With r2SCAN+rVV10, we obtain for an Ag(111) substrate with a pseudomorphic Pd coating (1 ML) a WF of 5.21 eV, a shortest distance between the first layer and substrate Ag atoms of 2.78 Å, a net atomic charge from Bader analysis, per first-layer atom of -0.11 e, a surface-layer spin moment per atom, magnitude, from Hirshfeld analysis of 0.00 μB and a top-layer ε_d relative to E_F of -1.52 eV.
Calculations on a Cp overlayer on the mixed Al/Ir-terminated (110) face of IrAl (surface cell area 1.02 nm²) with rev-vdW-DF2 (remark: lies above a mixture of thinner and denser layers in rev-vdW-DF2) yield a Φ at 2.9 adsorbates per nm² of 4.06 eV and an adsorbate Bader charge, averaged over the adlayer, at 2.9 adsorbates/nm² of -0.43 e.
With r2SCAN+rVV10, we obtain for copper (110) surface, bare before adsorption, with 16.7 × 10¹⁴ S atoms/cm² adsorbed (0.72 nm² surface cell) (remark: a rebuilt layer, which a real surface needn't reach; this method missed its lab check on level shifts) a WF of 5.37 eV and a change in surface work function compared with the surface before modification of 0.83 eV.
Calculations on the coherent Al/MgO(100) film-substrate system, with Al strained to the bare substrate (1 ML) with r2SCAN+rVV10 yield a WF of 3.72 eV, a shortest distance between the first layer and substrate O atoms of 2.17 Å, a net atomic charge from Bader analysis, per first-layer atom of 0.09 e and a surface-layer spin moment per atom, magnitude, from Hirshfeld analysis of 0.00 μB.
Calculations on aluminum (110) surface, bare before adsorption, with 13.3 × 10¹⁴ Cl atoms/cm² adsorbed (0.90 nm² surface cell) with r2SCAN+rVV10 (remark: a rebuilt layer, which a real surface needn't reach; this method missed its lab check on level shifts) yield a WF of 5.61 eV and a change in surface work function compared with the surface before modification of 1.44 eV.
With RPBE on rescaled r2SCAN geometries, we obtain for a free-standing 0.62 nm thick (111) film of NiSi2 (Fm-3m) (6 atomic layers, both faces Si-terminated and cut 0.78 Å above the next Ni layer, with 8 Cl atoms/nm² adsorbed in an ordered layer on the top face) (remark: this method missed its lab check on elements' work functions) an average work function of the top and bottom surfaces of 5.43 eV.
Calculations on an Ag(100) substrate with a pseudomorphic Ru coating (1 ML) with r2SCAN+rVV10 yield a WF of 4.59 eV, a shortest distance between the first layer and substrate Ag atoms of 2.82 Å, a net atomic charge from Bader analysis, per first-layer atom of 0.03 e, a surface-layer spin moment per atom, magnitude, from Hirshfeld analysis of 2.27 μB and a top-layer ε_d relative to E_F of -1.07 eV.
Calculations on initially clean NiSi(010) (Pnma setting, b the shortest axis) after adsorption of 7.1 H/nm² (1.13 nm² surface cell) with r2SCAN+rVV10 (remark: a rebuilt layer, which a real surface needn't reach; the starting surface has a lower form) yield a WF of 4.95 eV and a change in surface work function compared with the surface before modification of 0.16 eV.
Calculations on a free-standing [100] nanowire (d = 0.48 nm) of cubic PtAl (P2₁3) (6 atoms/cell, cell formula Al₃Pt₃) with r²SCAN (remark: this method missed its lab check on elements' work functions; partly reconstructed from the ideal cut) yield a work function Φ of 4.50 eV.
With rev-vdW-DF2, we obtain for C adlayer on CsCl-type RuSi (110) with a mixed Ru–Si termination (surface cell area 0.97 nm²) a Φ at 1.0 adsorbates per nm² of 5.11 eV, an adsorbate Bader charge, averaged over the adlayer, at 1.0 adsorbates/nm² of -1.91 e, a Φ at 4.1 adsorbates per nm² of 4.84 eV and an adsorbate Bader charge, averaged over the adlayer, at 4.1 adsorbates/nm² of -2.04 e.
Calculations on Al(CH₃) adsorbed on Al/Ni-terminated NiAl(110) (surface cell area 0.94 nm²) with rev-vdW-DF2 yield a Φ at 1.1 adsorbates per nm² of 4.53 eV, an adsorbate Bader charge, averaged over the adlayer, at 1.1 adsorbates/nm² of 0.85 e, a Φ at 2.1 adsorbates per nm² of 4.38 eV, an adsorbate Bader charge, averaged over the adlayer, at 2.1 adsorbates/nm² of 0.91 e, a Φ at 3.2 adsorbates per nm² of 4.27 eV and an adsorbate Bader charge, averaged over the adlayer, at 3.2 adsorbates/nm² of 0.85 e.
With rev-vdW-DF2, we obtain for C₂H₄ adsorbed on Al/Rh-terminated RhAl(110) (surface cell area 1.01 nm²) a Φ at 1.0 adsorbates per nm² of 4.61 eV, an adsorbate Bader charge, averaged over the adlayer, at 1.0 adsorbates/nm² of -0.16 e, a Φ at 2.0 adsorbates per nm² of 4.27 eV, an adsorbate Bader charge, averaged over the adlayer, at 2.0 adsorbates/nm² of -0.17 e, a Φ at 3.0 adsorbates per nm² of 3.95 eV and an adsorbate Bader charge, averaged over the adlayer, at 3.0 adsorbates/nm² of -0.18 e.
Calculations on a free-standing 1.26 nm diameter [110] nanowire of MoSi2 (I4/mmm) (42 atoms per repeat, as Mo14Si28) with RPBE on rescaled r2SCAN geometries (remark: this method missed its lab check on elements' work functions) yield a work function Φ of 4.22 eV.
With r2SCAN+rVV10, we obtain for an inhibitor layer of methoxytrimethylsilane (bound by SiMe3(OMe) → SiC4H11O* + ½ H2) on clean (0001) facet of Ru (in-plane cell area 1.57 nm², areal density of 0.6 molecules/nm²) an electron work function of 4.23 eV.
With rev-vdW-DF2, we obtain for single Ag atom on unsupported 1H-phase TaS₂ monolayer with one Ta atom removed (adatom at its adsorption site, supercell with 47 sheet atoms) a work function on the adatom side of the sheet of 5.90 eV.
Calculations on a free-standing [100] nanowire (d = 0.6 nm) of cubic cobalt disilicide (Fm3̄m) (12 atoms/cell, cell formula Co₄Si₈) with r²SCAN (remark: this method missed its lab check on elements' work functions; partly reconstructed from the ideal cut; magnetic here, unlike the bulk, perhaps spuriously; counted from a Fermi level inside its gap) yield a work function Φ of 4.37 eV.
Calculations on an adlayer of IrCp on Ir(211) (surface cell area 1.82 nm²) with rev-vdW-DF2 yield a Φ at 0.5 adsorbates per nm² of 4.81 eV, an adsorbate Bader charge, averaged over the adlayer, at 0.5 adsorbates/nm² of 0.33 e, a Φ at 1.1 adsorbates per nm² of 4.33 eV, an adsorbate Bader charge, averaged over the adlayer, at 1.1 adsorbates/nm² of 0.27 e, a Φ at 1.6 adsorbates per nm² of 3.99 eV and an adsorbate Bader charge, averaged over the adlayer, at 1.6 adsorbates/nm² of 0.21 e.
Calculations on an adlayer of CuCp on Al-terminated θ-CuAl2(001) (surface cell area 1.46 nm²) with rev-vdW-DF2 yield a Φ at 4.8 adsorbates per nm² of 4.80 eV, an adsorbate Bader charge, averaged over the adlayer, at 4.8 adsorbates/nm² of -0.86 e, a Φ at 5.5 adsorbates per nm² of 4.91 eV and an adsorbate Bader charge, averaged over the adlayer, at 5.5 adsorbates/nm² of -0.78 e.
Calculations on an Ir(110) substrate with a pseudomorphic Re coating (1 ML) with r2SCAN+rVV10 yield a WF of 4.46 eV, a shortest distance between the first layer and substrate Ir atoms of 2.57 Å, a net atomic charge from Bader analysis, per first-layer atom of 0.43 e, a surface-layer spin moment per atom, magnitude, from Hirshfeld analysis of 0.00 μB and a top-layer ε_d relative to E_F of -1.17 eV.
With rev-vdW-DF2, we obtain for adsorbed layer of Cl atoms on W(110) (surface cell area 1.14 nm²) (remark: lies above a mixture of thinner and denser layers in rev-vdW-DF2) a Φ at 11.4 adsorbates per nm² of 5.25 eV and an adsorbate Bader charge, averaged over the adlayer, at 11.4 adsorbates/nm² of -0.51 e.
With r2SCAN+rVV10, we obtain for one Mg atom on free-standing graphene with a single C vacancy whose 3 rim atoms are replaced by N (where it lands, in a periodic sheet of 71 atoms) a work function on the adatom side of the sheet of 3.64 eV.
With r²SCAN, we obtain for a free-standing [100] nanowire (d = 1.21 nm) of tetragonal niobium monophosphide (I4₁md) (24 atoms/cell, cell formula Nb₁₂P₁₂) (remark: this method missed its lab check on elements' work functions; magnetic here, unlike the bulk, perhaps spuriously) a work function Φ of 4.26 eV.
With rev-vdW-DF2, we obtain for an adlayer of TiCp on Si-terminated C49-TiSi2(021) (axes a < c < b) (surface cell area 1.9 nm²) (remark: a forced packing, past saturation; the program warned about an electronic state) a Φ at 4.7 adsorbates per nm² of 3.65 eV and an adsorbate Bader charge, averaged over the adlayer, at 4.7 adsorbates/nm² of 0.46 e.
With r2SCAN+rVV10, we obtain for pseudomorphic Nb on Rh(110) (2 monolayers) (remark: the slab's magnetism may be an artefact) a WF of 3.86 eV, a shortest distance between the first layer and substrate Rh atoms of 2.70 Å, a net atomic charge from Bader analysis, per first-layer atom of 0.67 e, a surface-layer spin moment per atom, magnitude, from Hirshfeld analysis of 0.09 μB and a top-layer ε_d relative to E_F of 0.79 eV.